## Sc2GaCu3O6 in C2/m
hybrid DFT (HSE06) results
remark: doubtful: it includes the strain energy of another functional's geometry
energy of mixing from ScCuO2 and GaCuO2 in the R-3m structure: 26.18 meV/atom